First-principles data

Within RS-DDH, Ba2Sc2O5 (Pbam) is found to have a theoretical E_gap of 4.74 eV.